{"compound": "ZrSn5O3", "space_group": "P31m", "method": "DFT (r2SCAN)", "remark": "doubtful", "D(E) averaged from about 0.2 eV below to about 0.2 eV above E_F [states/eV per atom]": 0.433}
{"compound": "AgYGaSn", "space_group": "Pmmm", "system": "on the lattice of MgYGaSn", "method": "hybrid DFT (HSE06)", "D(E) averaged from about 0.2 eV below to about 0.2 eV above E_F [states/eV per atom]": 0.332, "Fermi-surface average of v_F [10⁵ m/s]": 8.410}